Within ωB97M-V/SMD//B3LYP-D4, the reaction of HF with Si(OH)₃(CH₂OH) in water to give CH₃OH and SiF(OH)₃ (undissociated molecules at 1 mol/L in pure water, no explicit solvent) (remark: checked against only a few measurements; the continuum hydrates HF too weakly) is found to have a free-energy change ΔG from reactants to products at 25 °C of -152.4 kJ mol⁻¹ and a reaction electronic energy of -148.8 kJ mol⁻¹.
Within LC-ωPBE-D3(BJ)/SMD//B3LYP-D4, the reaction SiF₂(NH₂)₂ + H₃PO₄ → NH₃ + SiF₂(NH₂)(OP(O)(OH)₂) in water (undissociated molecules at 1 mol/L in pure water, no explicit solvent) (remark: checked against only a few measurements) is found to have a free-energy change ΔG from reactants to products at 25 °C of -22.9 kJ mol⁻¹.
the reaction producing InF₂(OH)(H₂O) plus In(OH)₃(H₂O) from In(OH)₂(OInF(OH)(H₂O))(H₂O) and HF in aqueous medium (undissociated molecules at 1 mol/L in pure water, no explicit solvent) was studied in DLPNO-CCSD(T)/CBS//B3LYP-D4 plus ωB97M-V/SMD solvation (remark: checked against only a few measurements; the continuum hydrates HF too weakly), where its free-energy change ΔG from reactants to products at 25 °C equals 1.0 kJ mol⁻¹.
Within ωB97M-V/C-PCM//B3LYP-D4, the aqueous reaction H6F2O4Si4 (SMILES F[Si]1(F)O[SiH2]O[SiH2]O[SiH2]O1) + H2O → SiF2(OH)(OSiH2OSiH2OSiH2OH) (undissociated molecules at 1 mol/L in pure water, no explicit solvent) (remark: checked against only a few measurements) is found to have a free-energy change ΔG from reactants to products at 25 °C of 27.1 kJ mol⁻¹.
the aqueous reaction H2O2 + SiH2(OH)(SnH3) → H2O + SiH2(OH)(OSnH3) (undissociated molecules at 1 mol/L in pure water, no explicit solvent) was studied in ωB97M-V/C-PCM//B3LYP-D4 (remark: checked against only a few measurements), where its free-energy change ΔG from reactants to products at 25 °C equals -451.0 kJ mol⁻¹.
the aqueous reaction HOOCCOOH + Zn(OH)(OIn(OH)2(H2O))(H2O)2 → Zn(OH)(OC(O)(C(O)(OH)))(H2O)2 + In(OH)3(H2O) (undissociated molecules at 1 mol/L in pure water, no explicit solvent) was studied in PBE0-D3(BJ)/SMD//B3LYP-D4 (remark: checked against only a few measurements), where its free-energy change ΔG from reactants to products at 25 °C equals -12.7 kJ mol⁻¹.
the aqueous process yielding P(O)(OH)₂(OInCl₂(H₂O)) + AsH₃ from H₃PO₄ + InCl₂(AsH₂)(H₂O) (undissociated molecules at 1 mol/L in pure water, no explicit solvent) was studied in ωB97M-V/C-PCM//B3LYP-D4 (remark: checked against only a few measurements), where its free-energy change ΔG from reactants to products at 25 °C equals 9.7 kJ mol⁻¹.
Within r2SCAN-D4/SMD//B3LYP-D4, the reaction of HF with GeF(OH)₂(OSiH₃) in water to give SiH₃(OH) and GeF₂(OH)₂ (undissociated molecules at 1 mol/L in pure water, no explicit solvent) (remark: checked against only a few measurements; the continuum hydrates HF too weakly) is found to have a free-energy change ΔG from reactants to products at 25 °C of -21.1 kJ mol⁻¹.
the aqueous reaction Br2 + InCl2(PH2)(H2O) → PH2Br + InBrCl2(H2O) (undissociated molecules at 1 mol/L in pure water, no explicit solvent) was studied in PBE0-D3(BJ)/SMD//B3LYP-D4 (remark: checked against only a few measurements), where its free-energy change ΔG from reactants to products at 25 °C equals -172.2 kJ mol⁻¹.
Within DLPNO-CCSD(T)/CBS//B3LYP-D4 plus ωB97M-V/SMD solvation, the reaction of H₂O with GaCl₂(SbH₂)(H₂O) in water to give GaCl₂(OH)(H₂O) and SbH₃ (undissociated molecules at 1 mol/L in pure water, no explicit solvent) (remark: checked against only a few measurements) is found to have a free-energy change ΔG from reactants to products at 25 °C of 10.6 kJ mol⁻¹.
Within PBE0-D3(BJ)/SMD//B3LYP-D4, the reaction of H₂O₂ with SiH(SiH₃)₂(OSiH₃) in water to give H₂O and Si(OH)(SiH₃)₂(OSiH₃) (undissociated molecules at 1 mol/L in pure water, no explicit solvent) (remark: checked against only a few measurements) is found to have a free-energy change ΔG from reactants to products at 25 °C of -423.4 kJ mol⁻¹.
the aqueous reaction HCl + Si(OH)3(OGa(OH)2(H2O)) → Si(OH)4 + GaCl(OH)2(H2O) (undissociated molecules at 1 mol/L in pure water, no explicit solvent) was studied in DLPNO-CCSD(T)/CBS//B3LYP-D4 plus ωB97M-V/SMD solvation (remark: checked against only a few measurements), where its free-energy change ΔG from reactants to products at 25 °C equals -52.5 kJ mol⁻¹.
the aqueous reaction H2O2 + SiH(OH)2(SiH3) → H2O + SiH(OH)2(OSiH3) (undissociated molecules at 1 mol/L in pure water, no explicit solvent) was studied in r2SCAN-D4/SMD//B3LYP-D4 (remark: checked against only a few measurements), where its free-energy change ΔG from reactants to products at 25 °C equals -539.3 kJ mol⁻¹.
Within r2SCAN-D4/SMD//B3LYP-D4, the aqueous reaction H3PO4 + [Si(OH)3(OGa(OH)3)]⁻ → [P(O)(OH)2(OGa(OH)3)]⁻ + Si(OH)4 (undissociated molecules at 1 mol/L in pure water, no explicit solvent) (remark: checked against only a few measurements) is found to have a free-energy change ΔG from reactants to products at 25 °C of -37.3 kJ mol⁻¹.
Within LC-ωPBE-D3(BJ)/SMD//B3LYP-D4, the aqueous reaction HBr + Si(OH)3(OAl(OH)2(H2O)) → Si(OH)4 + AlBr(OH)2(H2O) (undissociated molecules at 1 mol/L in pure water, no explicit solvent) (remark: checked against only a few measurements) is found to have a free-energy change ΔG from reactants to products at 25 °C of -21.4 kJ mol⁻¹.
Within ωB97M-V/C-PCM//B3LYP-D4, the aqueous reaction HF + GeHF2(GeH3) → GeF3(GeH3) + H2 (undissociated molecules at 1 mol/L in pure water, no explicit solvent) (remark: checked against only a few measurements) is found to have a free-energy change ΔG from reactants to products at 25 °C of -47.1 kJ mol⁻¹.